First-principles data

P substitution for Al at the coincidence-lattice interface between RuAl(110) and O-terminated α-quartz SiO2(0001), Al replaced by a solute atom 0.6 Å from the interface, coverage one solute per 1.26 nm², 10 and 6 surface cells matched, relative rotation 0°, SiO2 strained 1.1% and -1% | DFT-r2SCAN (remark: not checked against measurements; an idealized interface, with no sites tried inside the SiO2; the partner has distorted; may not be fully relaxed; the host has moments that may be an artifact; the interface was relaxed in a higher electronic state) | energy change on moving the solute from a substitutional site in bulk RuAl to the segregation site -0.06 eV
Co_Ru at the Σ5 (210)[001] STGB of CsCl-type RuAl, one solute per 1.19 nm² of boundary area | DFT-PBEsol (remark: not checked against measurements) | minimum segregation energy over all sites, relative to a substitutional site in bulk RuAl (negative if bound) 0.16 eV